DFT results

crystal, space group, system, theory, remark, result
bilayer of H-WSTe (Te-W-S from the bottom) on H-WSTe (S-W-Te from the bottom) in AbA AbA stacking, -, "sites lettered from the bottom, anions in capitals", rev-vdW-DF2, not checked against measurements; sensitive to the choice of valence shells, total energy minus that of the AbA BcB stacking sequence 67.57 meV per unit cell; distance from the top atomic plane of the lower layer to the bottom atomic plane of the upper layer 4.169 Å
amorphous indium zinc oxide with an atomic In:Zn ratio of 1:5, -, "O atom (bonded to 4 Zn; 2.93 Å from the defect) at an O vacancy holding two H (charge +2; as one H on metal and a hydroxyl; the missing O was bonded to 4 Zn; nearest metals Zn at 1.7 Å, Zn at 2.0 Å, Zn at 2.2 Å, Zn at 2.6 Å and In at 3.1 Å)", r²SCAN, "such values missed their lab check; a learned potential made the glass; includes a lasting rearrangement of the glass; the sign means little, as η is near 1", ¹⁷O NMR quadrupolar coupling parameter C_Q 2.13 MHz; electric-field-gradient (EFG) asymmetry η 0.93
YF3(010), -, "ligand transfer F* + HCl → Cl* + HF, which hands Cl to a top Y atom (originally bonded to 8 F), 1.66 nm² cell", r2SCAN+rVV10, this method missed its lab check on barriers; a lower path may exist, activation energy from the adsorbed state 0.54 eV; ΔETS (relative to the separated reactants) 0.02 eV; energy barrier of the back reaction from the adsorbed products 0.39 eV
amorphous indium zinc oxide with an atomic In:Zn ratio of 1:3, -, "Zn atom (bonded to 4 O; 3.90 Å from the defect) (the lower in shift of 2 such) at an O vacancy with one H 3.5 Å away (charge -1; as H on metal; the missing O was bonded to 1 In and 3 Zn; the metals nearest to the vacant site are Zn at 1.5 Å, Zn at 2.0 Å, Zn at 2.1 Å, In at 2.1 Å and In at 3.5 Å)", r²SCAN, "not checked against measurements; a learned potential made the glass; it may ionize in a larger cell; metals trap two of the electrons, and in HSE06 such forms are almost never as stable as charge +1; without the cell's charged background, about 0.2 eV higher per unit of positive charge; with the core hole its sign may differ", initial-state Zn 1s core-level binding energy shift relative to the Zn average in the defect-free film -0.26 eV; change in the atom's initial-state Zn 1s binding energy on introducing the defect -0.06 eV
(0001)-oriented wurtzite Ga₀.₆₇Sc₀.₃₃N between short-circuited carbon-terminated TaC(111) electrodes, -, "8 cation planes thick, ordered alloy with zigzag chains of the rarer cation, rock-salt TaC strained to fit the film, abrupt single-domain model", r2SCAN+rVV10, the same calculation in HSE06 missed its lab check, conduction-band offset from the electrode Fermi level (P away from the interface) 1.89 eV; electron barrier height for polarization directed toward the interface 2.22 eV; hole barrier Φh at the interface with negative bound polarization charge 1.62 eV; p-type Schottky barrier with polarisation pointing towards the interface 1.28 eV
"step HfF* → Hf* + F* on HfSi(210) (Si termination, axes b < c < a)", -, -, harmonic transition-state theory on rev-vdW-DF2, this method missed its lab check on barriers, "log10 of the rate constant of the forward reaction in s⁻¹ at 200 °C -4.0; log10 of the rate constant of the forward reaction in s⁻¹ at 300 °C -1.2; log10 of the rate constant of the forward reaction in s⁻¹ at 400 °C 0.8; log10 kb (s⁻¹ per site, unit coverages) at 300 °C 7.6"
amorphous indium zinc oxide with an atomic In:Zn ratio of 2:1, -, "O atom (neighbours In at 2.07 Å (which has 5 O), In at 2.08 Å (6 O), In at 2.08 Å (5 O)), defect-free, quenched sample 5, 1 eV broadening, energy scale calibrated to ZnO's measured peak", LAK with a full core hole on r2SCAN geometries, such values missed their lab check; a learned potential made the glass, "O K-edge absorption onset at a cross section of 0.25 Mb 531.55 eV; O K-edge XAS centroid (528–548 eV) 538.40 eV; energy of the 1st of 4 peaks in the oxygen K-edge X-ray absorption spectrum 533.5 eV; O K-edge photoabsorption peak location (no. 2 of 4) 536.7 eV; photon energy at the 3rd of 4 O K-edge absorption maxima 539.6 eV; X-ray absorption peak energy Ep (O K edge, 4th of 4 peaks) 544.2 eV"
amorphous indium gallium oxide with an atomic In:Ga ratio of 1:1, -, "In atom (with a share of the trapped electrons; neighbours O at 2.06, 2.11 and 2.24 Å; nearest metal In at 2.79 Å; 4.55 Å from the defect) at interstitial H (charge -1; as a hydroxyl; nearest metals Ga at 2.3 Å, Ga at 2.6 Å, In at 2.6 Å, Ga at 2.7 Å and In at 2.7 Å)", HSE06 on r2SCAN geometries, "such values missed their lab check, which had only other elements; a learned potential made the glass; metals trap two of the electrons, and in HSE06 such forms are almost never as stable as charge +1; includes a lasting rearrangement of the glass", ¹¹⁵In quadrupole coupling C_Q (eQV_zz/h) 431 MHz; electric-field-gradient (EFG) asymmetry η 0.34
rhombohedral ZnInGaO₄ (IGZO), R3m, "magnesium-for-indium substitution, ordered model, charge +1", PBEsol (partly with r2SCAN force constants) + T-matrix, "not checked against measurements; the defect's scattering is probably a little low; a charged defect's resonance can depend on the cell's size; the real, disordered material conducts heat much less well", "lowest resonance frequency in phonon scattering from the phase shifts, including broad resonances 2.3 THz"
the gas-phase reaction Ru(dmpd)2 + SiH(NH2)3 → RuH(dmpd) + Si(NH2)3(CH(C(CH2)(CH3))2), -, "second reactant: a molecular model of a hydride on nitride; surface modeled: silicon nitride; dmpd: 2,4-dimethylpentadienyl", transition-state theory with Eckart tunneling on r2SCAN-D4//ωB97X-D3(BJ), "not checked against measurements; another of the model's groups binds in the highest saddle, which may lie too low", log10 k_HPL at 100 °C (k in cm³/molecule/s) -40.9; log10 k_HPL at 200 °C (k in cm³/molecule/s) -34.0; log10 k_HPL at 300 °C (k in cm³/molecule/s) -30.7; log10 k_HPL at 400 °C (k in cm³/molecule/s) -28.4
Si (elemental silicon), -, "substitutional selenium neighboring a chlorine interstitial defect, charge 0, spin 1/2, about Cs symmetry, nucleus: Si with 3 Si at 2.33 to 2.36 Å and 1 Se at 2.46 Å, with the most spin, mean of 2 alike", HSE06, probably depends on the cell's size; sensitive to the k-mesh; the isotropic part lacks core polarization, ²⁹Si HFC Axx (principal value of smallest magnitude) -0.64 MHz; median-magnitude eigenvalue of A(²⁹Si) -0.72 MHz; ²⁹Si principal hyperfine coupling constant of largest magnitude -19.5 MHz
polar Pca2₁ phase of Hf₀.₂₅Zr₀.₇₅O₂ with 12.5 cat.% Sc and compensating vacancies on 3.12% of O sites, -, "stress-free, one quasi-random Zr21Hf7Sc4O62 cell, single domain, axis 1 the long one and 3 along the polarization as counted from fluorite", PBEsol, not checked against measurements, elastic constant C11 303 GPa; elastic constant C22 374 GPa; elastic constant C33 386 GPa; elastic constant C23 130 GPa; elastic constant C13 101 GPa; elastic constant C12 135 GPa
ligand-exchange pathway from RuH₃(O)F + SiH₄ to RuH₄(O) + SiH₃F in the gas phase, -, -, PW6B95-D3(BJ)//ωB97X-D3(BJ), "not checked against measurements; a species has a lower, rearranged form", "ΔH‡ (298 K, singlet path, vs. separated reactants) 7.1 kJ/mol"
amorphous In-Ga oxide (In:Ga = 1:5), -, "O atom (bonded to 1 In and 2 Ga; 3.05 Å from the defect) at an O vacancy holding one H (charge -1; as H on metal; the missing O was bonded to 1 In and 2 Ga; nearest metals Ga at 1.3 Å, Ga at 2.0 Å, In at 2.2 Å, Ga at 3.5 Å and Ga at 3.6 Å)", LAK on r2SCAN geometries, "such values missed their lab check; a learned potential made the glass; metals trap two of the electrons, and in HSE06 such forms are almost never as stable as charge +1; the sign means little, as η is near 1", ¹⁷O NMR quadrupolar coupling parameter C_Q 4.92 MHz
CH₃O adsorbed on Mo(321) with an I precoverage of 6.3 nm⁻², -, 1.11 nm² cell, RPBE//rev-vdW-DF2, the same calculation in rev-vdW-DF2 missed its lab check on clean surfaces, "reaction energy to form it from the gases CH₄, H₂O and H₂ 0.76 eV; change in adsorption energy relative to the clean surface (positive = weaker binding) 0.93 eV"
bare (110)-oriented InAs substrate, -, "etch step *In + *AsH2 + HF(g) → *In-F + AsH3(g) (HF turning AsH2 into AsH3; once the site has reacted with 2 HF), 1.57 nm² cell", RPBE//r2SCAN+rVV10, not checked against measurements; a higher saddle may lie on the way; the saddle covers only a later part of the step, activation energy from the adsorbed state 0.35 eV; ΔETS vs. isolated reactants -0.05 eV; overall activation barrier including desorption (largest uphill energy difference from any state to a later one) 0.62 eV